{"formula": "LaCoAl3", "sg": "I4mm", "xc": "r2SCAN meta-GGA", "net moment [μB per atom]": 0.00}